{"compound": "(0001)-oriented α-Al2O3 with its surface hydroxylated to 15.3 bridging OH per nm²", "system": "surface O atom (bonded to 2 Al, and to Si of the adsorbate; level with the adsorbate-free surface's top heavy atom; one of 3 alike) beside the adsorbed product of the step O-H* + (O)2SiHCl* → (O)3SiH* + HCl (earlier: SiHCl3 binds at O-H and loses Cl as HCl, then the grafted group loses Cl as HCl to another O-H), surface concentration Γ = 0.73 nm⁻²", "method": "PBEsol ΔSCF on r2SCAN+rVV10 geometries", "remark": "its lab check passed, but had no case like this; the product may have lower forms", "core-level O 1s binding energy (from the vacuum level of the adsorbate-free surface, calibrated to one measured line) [eV]": 535.03, "core-level O 1s binding-energy shift (relative to the substrate's own line) [eV]": 0.69}
{"compound": "hydroxylated (0001) surface of wurtzite ZnO with 5.6 bridging OH groups per nm²", "system": "surface O atom (bonded to 2 H and Zn; donating an H bond to F, donating an H bond to O; 0.5 Å above the adsorbate-free surface's top heavy atom) beside intact adsorbed MoF6, surface concentration Γ = 0.92 nm⁻²", "method": "PBEsol ΔSCF on r2SCAN+rVV10 geometries", "remark": "its lab check passed, but had no case like this; the slab has an unscreened polarization field; partly dissociated, with a bond stretched by over 18%; the slab's own field lowers the top's lines by roughly 0.2 eV against the substrate's; a bond of the surface opens", "core-level O 1s binding energy (from the vacuum level of the adsorbate-free surface, calibrated to one measured line) [eV]": 535.97, "core-level O 1s binding-energy shift (relative to the substrate's own line) [eV]": 2.45}
{"compound": "α-cristobalite SiO2(101) with 4.9 single silanols per nm²", "system": "O atom (in C3H8O3V; bonded to V; accepting an H bond from O) of the adsorbed product of the step O-VO(OiPr)2* + H2O → O-VO(OH)(OiPr)* + iPrOH (earlier: VO(OiPr)3 binds at O-H and loses OiPr as iPrOH), coverage 0.61 per nm²", "method": "HSE06 ΔSCF on r2SCAN+rVV10 geometries", "remark": "its lab check passed, but had no case like this; the product may have lower forms", "core-level O 1s binding energy (from the vacuum level of the adsorbate-free surface, calibrated to one measured line) [eV]": 537.04, "core-level O 1s binding-energy shift (relative to the substrate's own line) [eV]": -0.92}
{"compound": "p(2×2)-O/Ir(111) (0.25 ML, fcc hollow)", "system": "surface O atom (bonded to C of the adsorbate; 2.3 Å above the adsorbate-free surface's top heavy atom) beside reacted Cr(CO)6 (split into C4CrO4 (on Ir), CO2 (with O from the slab, with no bond to the surface) and CO (on Ir)), surface concentration Γ = 0.98 nm⁻²", "method": "r2SCAN ΔSCF on r2SCAN+rVV10 geometries", "remark": "its lab check passed, but had no case like this; other products may be lower", "core-level O 1s binding energy (from the Fermi level, calibrated to one measured line) [eV]": 533.51}
{"compound": "amorphous HfO2 with 6.7 OH per nm²", "system": "surface O atom (bonded to H and 2 Hf, and to Ta of the adsorbate; 2.4 Å below the adsorbate-free surface's top heavy atom) beside intact adsorbed TaF5, coverage 0.84 per nm²", "method": "PBEsol ΔSCF on r2SCAN+rVV10 geometries", "remark": "its lab check passed, but had no case like this; one small patch, and a learned potential made the glass", "core-level O 1s binding energy (from the vacuum level of the adsorbate-free surface, calibrated to one measured line) [eV]": 536.91, "core-level O 1s binding-energy shift (relative to the substrate's own line) [eV]": 2.40}
{"compound": "bare MgO (100) substrate", "system": "O atom (bonded to C and Ti, and to Mg of the surface; one of 4 alike) of intact adsorbed Ti(OiPr)4, surface concentration Γ = 0.57 nm⁻²", "method": "HSE06 ΔSCF on r2SCAN+rVV10 geometries", "remark": "its lab check passed, but had no case like this", "core-level O 1s binding energy (from the vacuum level of the adsorbate-free surface, calibrated to one measured line) [eV]": 535.44, "core-level O 1s binding-energy shift (relative to the substrate's own line) [eV]": 1.74}
{"compound": "hydroxylated β-Ga2O3(010), with 5.8 terminal OH and 5.8 bridging OH per nm²", "system": "surface O atom (bonded to 2 Ga, and to Ga of the adsorbate; 1.8 Å below the adsorbate-free surface's top heavy atom) beside the adsorbed product of the step O-GaEt2* + N2O → O-GaEt(OEt)* + N2 (earlier: GaEt3 binds at O-H and loses Et as C2H6), coverage 0.73 per nm²", "method": "PBEsol ΔSCF on r2SCAN+rVV10 geometries", "remark": "its lab check passed, but had no case like this; the product may have lower forms", "core-level O 1s binding energy (from the vacuum level of the adsorbate-free surface, calibrated to one measured line) [eV]": 536.23, "core-level O 1s binding-energy shift (relative to the substrate's own line) [eV]": 0.46}
{"compound": "GaN(10-10) surface with every topmost Ga capped by one NH2 and every topmost N by one H", "system": "O atom (in C2H3O2, which has no bond to the surface; bonded to C; accepting 2 H bonds from N; one of 2 alike) of reacted acetic acid (split into C2H3O2 (with no bond to the surface) and H (on N)), surface concentration Γ = 1.01 nm⁻²", "method": "PBEsol ΔSCF on r2SCAN+rVV10 geometries", "remark": "its lab check passed, but had no case like this; other products may be lower", "core-level O 1s binding energy (from the vacuum level of the adsorbate-free surface, calibrated to one measured line) [eV]": 535.01}
{"compound": "hydroxylated hexagonal La2O3(0001) (10.0 OH/nm²)", "system": "surface O atom (bonded to 2 H and La; donating an H bond to O; 0.1 Å above the adsorbate-free surface's top heavy atom) beside intact adsorbed acetylacetone (enol), surface concentration Γ = 0.83 nm⁻²", "method": "PBEsol ΔSCF on r2SCAN+rVV10 geometries", "remark": "its lab check passed, but had no case like this; one of several forms of this termination; the surface is metastable, as it has a lower form; at best metastable, as a reacted form is lower; a bond of the surface opens; a little less sure, as it converged slowly", "core-level O 1s binding energy (from the vacuum level of the adsorbate-free surface, calibrated to one measured line) [eV]": 536.82}
{"compound": "surface-hydroxylated anatase TiO2(001) (4.7 OH_t/nm²)", "system": "surface O atom (bonded to H and 2 Ti; 1.1 Å below the adsorbate-free surface's top heavy atom) beside the adsorbed product of the step O-TiCl3* + H2O → O-TiCl2(OH)* + HCl (earlier: TiCl4 binds at O-H and loses Cl as HCl), surface concentration Γ = 0.78 nm⁻²", "method": "PBEsol ΔSCF on r2SCAN+rVV10 geometries", "remark": "its lab check passed, but had no case like this; the real surface's full reconstruction is left out; the product may have lower forms", "core-level O 1s binding energy (from the vacuum level of the adsorbate-free surface, calibrated to one measured line) [eV]": 537.10, "core-level O 1s binding-energy shift (relative to the substrate's own line) [eV]": 1.41}
{"compound": "a-InGaZnO4 (6.9 OH/nm²)", "system": "O atom (in a molecule with no bond to the surface; bonded to C; one of 6 alike) of intact adsorbed W(CO)6, surface concentration Γ = 0.86 nm⁻²", "method": "PBEsol ΔSCF on r2SCAN+rVV10 geometries", "remark": "its lab check passed, but had no case like this; one small patch, and a learned potential made the glass; the surface is metastable, as it has a lower form", "core-level O 1s binding energy (from the vacuum level of the adsorbate-free surface, calibrated to one measured line) [eV]": 538.58, "core-level O 1s binding-energy shift (relative to the substrate's own line) [eV]": 3.94}
{"compound": "bare (110) surface of rutile SnO2", "system": "surface O atom (bonded to 2 Sn, and to Si of the adsorbate; level with the adsorbate-free surface's top heavy atom) beside reacted SiMe3Cl (split into C3H9Si (on O) and Cl (on Sn)), surface concentration Γ = 0.78 nm⁻²", "method": "r2SCAN ΔSCF on r2SCAN+rVV10 geometries", "remark": "its lab check passed, but had no case like this; other products may be lower", "core-level O 1s binding energy (from the vacuum level of the adsorbate-free surface, calibrated to one measured line) [eV]": 537.46, "core-level O 1s binding-energy shift (relative to the substrate's own line) [eV]": 0.52, "initial-state part of the O 1s shift (relative to the substrate's own line) [eV]": 0.12, "final-state (screening) part of the O 1s shift (relative to the substrate's own line) [eV]": 0.40}